First-principles data

Within HISS, substitutional gallium (Ga_Al) near the interface in an amorphous Al2O3-on-InGa3Zn2O8 stack, both layers amorphous (z = 0.8 Å into a-Al2O3 (z = 0 at interface 1), bonding neighbors: 6 O) (remark: one site in one model; shallow levels aren't counted) is found to have a lowest-formation-energy charge state across the whole amorphous InGa3Zn2O8 band gap of 0.00 e.